Computed values

BEEF-vdW on rescaled rev-vdW-DF2 geometries predicts that C in place of one Si atom in the top plane of the Si-terminated NiSi2(111) surface (C relaxes off the site) (remark: the same calculation in rev-vdW-DF2 missed its lab check on pure metals) has a substitution energy (C taken from gaseous CH4 minus 2 H2, Si returned to solid Si) of 4.27 eV.